* 4H-silicon carbide, carbon-vacancy pair (C_Si–V_Si), 4H polytype, charge -3, spin 1/2, on the hexagonal site of Si and the quasi-cubic site of Si, about Cs symmetry, nucleus: Si with 4 C at 1.87 to 1.89 Å, 4.64 Å from the atom with the most spin, mean of 2 alike: HSE atomic spin population (Voronoi partitioning) 0.007 electrons, site-projected net spin of s character (PAW sphere) 0.001 electrons, N_p↑ − N_p↓ in the atom's PAW sphere 0.004 electrons, d-projected spin magnetization within the atom's PAW sphere 0.001 electrons
* the product complex of the gas-phase ligand exchange Ga(CH3)3 + AlCl3 → Ga(CH3)2Cl + Al(CH3)Cl2, singlet: ωB97X-D3(BJ) d(Al–C) for the bond formed by the reaction 1.93 angstrom, Al-C Mayer bond order (bond formed by the reaction) 1.14